At the r²SCAN level, TiNbPdCu in P4mm shows a bulk resistivity times mean free path along the axis where the product is largest of 17.9 ×10⁻¹⁶ Ω m².

At the r²SCAN level, TaNi14In in #123 shows a magnetisation μ0M of 0.42 T and a Fermi-level spin polarization of -76 %.